Task: estimate the r2SCAN result for monoclinic KAg(NO₃)₂ [P2₁/c, monoclinic].
Answer: conduction-band density-of-states effective mass 2.4 m_0, NC (300 K) 9.5e+19 cm⁻³, energy distance from the lowest conduction band to the next 0.00 eV, effective mass of a hole (m*h) 12 m_0, m*_DOS,h 9.5 m_0 and hole effective density of states (Nv) at 300 K 7.3e+20 cm⁻³

Task: estimate the r²SCAN+rVV10 result for RbSrAsCl6 [P312].
Answer: conduction-band density-of-states effective mass 2.5 m_0, NC (300 K) 9.9e+19 cm⁻³, energy distance from the lowest conduction band to the next 0.18 eV, effective mass of a hole (m*h) 12 m_0, m*_DOS,h 9.1 m_0 and hole effective density of states (Nv) at 300 K 6.9e+20 cm⁻³

Q: What does r²SCAN+rVV10 give for rhombohedral ordered Hg₀.₇₅Zn₀.₂₅Cl₂ [R-3m, rhombohedral]?
A: The conduction-band density-of-states effective mass is 0.38 m_0, the NC (300 K) is 6e+18 cm⁻³, the energy distance from the lowest conduction band to the next is 0.44 eV, the effective mass of a hole (m*h) is 2.3 m_0, the m*_DOS,h is 6.1 m_0 and the hole effective density of states (Nv) at 300 K is 3.7e+20 cm⁻³.

Task: estimate the r²SCAN+rVV10 result for orthorhombic K₂As₂P [Fmmm, orthorhombic].
Answer: conduction-band density-of-states effective mass 1.3 m_0, NC (300 K) 3.7e+19 cm⁻³, energy distance from the lowest conduction band to the next 0.11 eV, effective mass of a hole (m*h) 0.59 m_0, m*_DOS,h 0.68 m_0 and hole effective density of states (Nv) at 300 K 1.4e+19 cm⁻³

Task: estimate the r2SCAN result for trigonal RbRuAsO₆ [P312, trigonal].
Answer: conduction-band density-of-states effective mass 4.6 m_0, NC (300 K) 2.5e+20 cm⁻³, energy distance from the lowest conduction band to the next 0.41 eV, effective mass of a hole (m*h) 2.2 m_0, m*_DOS,h 4.5 m_0 and hole effective density of states (Nv) at 300 K 2.4e+20 cm⁻³

Task: estimate the r2SCAN result for rhombohedral TlAcBi₂O₆ [R3, rhombohedral].
Answer: conduction-band density-of-states effective mass 9.2 m_0, NC (300 K) 7e+20 cm⁻³, energy distance from the lowest conduction band to the next 1.40 eV, effective mass of a hole (m*h) 6.0 m_0, m*_DOS,h 15 m_0 and hole effective density of states (Nv) at 300 K 1.4e+21 cm⁻³

Task: estimate the r²SCAN+U result for tetragonal SrCeVO₄ [I4mm, tetragonal].
Answer: conduction-band density-of-states effective mass 2.3 m_0, NC (300 K) 8.7e+19 cm⁻³, separation between the lowest conduction band and the next one of the same spin 0.91 eV, effective mass of a hole (m*h) 29 m_0, m*_DOS,h 21 m_0 and hole effective density of states (Nv) at 300 K 2.4e+21 cm⁻³

Q: What does r²SCAN+rVV10 give for triclinic C₁₂H₁₂Cl₂CuN₄O₁₀ [P-1, triclinic]?
A: The conduction-band density-of-states effective mass is 17 m_0, the NC (300 K) is 1.8e+21 cm⁻³, the separation between the lowest conduction band and the next one of the same spin is 0.49 eV, the separation between the spin-up and spin-down conduction band minima is 0.48 eV, the m*_DOS,h is 16 m_0 and the hole effective density of states (Nv) at 300 K is 1.5e+21 cm⁻³.